Calculated properties

Sc(cyclo[C(CH2)CHCHCHCH]) adsorbed on Al/Sc-terminated Al3Sc(111) by rev-vdW-DF2 → shortest interfacial Sc–Al bond, adsorbate Sc to surface Al 2.76 Å, minimum Sc-Sc bond length between adsorbate and surface 3.71 Å, shortest interfacial C–Al bond, adsorbate C to surface Al 2.22 Å, shortest interfacial C–Sc bond, adsorbate C to surface Sc 2.48 Å, shortest interfacial H–Sc bond, adsorbate H to surface Sc 2.29 Å, maximum Sc–C bond distance in the adsorbate 2.53 Å